Calculated properties

Within r2SCAN ΔSCF, a Zn atom (neighbours O at 1.90, 1.97, 2.00, 2.17 and 2.40 Å; nearest metal Zn at 2.92 Å) in amorphous In-Ga-Zn-O (In:Ga:Zn = 3:1:1) (quenched, defect-free, sample ID 4) (remark: not checked against measurements; a learned potential made the glass) is found to have a Zn 2p core-level shift (CLS) from the mean Zn binding energy in the pristine film of -0.31 eV.
Within r2SCAN ΔSCF, a Zn atom (with a share of the trapped electrons; neighbours O at 1.95 and 2.27 Å; H at 1.75 Å; nearest metal Ga at 2.32 Å; 1.75 Å from the defect) at an O vacancy holding one H (charge -1; as H on metal; the missing O was bonded to 1 In and 2 Zn; nearest metals Zn at 1.9 Å, In at 2.4 Å, Zn at 2.8 Å, Ga at 3.2 Å and Ga at 3.4 Å) in low-density non-crystalline InGaZnO₄ (mass density 5.24 g/cm³) (remark: not checked against measurements; a learned potential made the glass; metals trap two of the electrons, and in HSE06 such forms are almost never as stable as charge +1; without the cell's charged background, about 0.2 eV higher per unit of positive charge) is found to have a Zn 2p core-level shift (CLS) from the mean Zn binding energy in the pristine film of 0.33 eV.
A Zn atom (neighbours O at 1.96, 2.00 and 2.12 Å; H at 1.57 Å; nearest metal Zn at 2.73 Å; 1.57 Å from the defect) at an O vacancy holding two H (charge 0; as two H on metals; the missing O was bonded to 1 Ga and 3 Zn; nearest metals Zn at 2.0 Å, Zn at 2.1 Å, Ga at 2.6 Å, Zn at 2.8 Å and Zn at 3.3 Å) in amorphous In-Ga-Zn-O (In:Ga:Zn = 1:3:6) was studied in LAK ΔSCF on r2SCAN geometries (remark: not checked against measurements; a learned potential made the glass), where its Zn 2p core-level shift (CLS) from the mean Zn binding energy in the pristine film equals 0.76 eV.
Within HSE06 ΔSCF on r2SCAN geometries, a Zn atom (neighbours O at 1.92, 1.94, 2.06 and 2.24 Å; nearest metal Zn at 3.12 Å; 1.92 Å from the defect) at an O vacancy (charge +2; the missing O was bonded to 1 In and 3 Zn; nearest metals Zn at 1.9 Å, In at 2.1 Å, Zn at 2.2 Å, Zn at 3.1 Å and Zn at 3.2 Å) in amorphous In-Zn oxide (In:Zn = 1:1) (remark: not checked against measurements; a learned potential made the glass; without the cell's charged background, about 0.2 eV higher per unit of positive charge) is found to have a Zn 2p core-level shift (CLS) from the mean Zn binding energy in the pristine film of 0.67 eV.